Calculated properties

| crystal | case | method | remark | ¹⁷O QCC (C_Q) [MHz] | quadrupolar asymmetry |
|---|---|---|---|---|---|
| InGaZnO4 in the amorphous phase | O atom (bonded to 1 In and 2 Ga; 3.20 Å from the defect) at interstitial H (charge +1; as a hydroxyl; nearest metals Zn at 2.2 Å, Ga at 2.4 Å, In at 2.7 Å, Ga at 2.8 Å and In at 2.9 Å) | DFT-r2SCAN | such values missed their lab check; a learned potential made the glass | 5.21 | 0.70 |